First-principles data

* MnCoF4 (space group Cmm2), neutral missing manganese atom (V_Mn), simulation box of 24 atoms: PBE+U (remark: doubtful: the moment doesn't fit the electron count, so bands are partly filled on this k-mesh) total spin magnetic moment of the cell 3.867 μB, largest on-site spin moment 4.651 μB
* InAl5N6 (space group P3m1), oxygen atom occupying a nitrogen lattice site (O_N) (site 2 of 6), O doping level: 16.7%: r2SCAN (remark: doubtful) total spin magnetic moment of the cell 0.207 μB, largest on-site spin moment 0.042 μB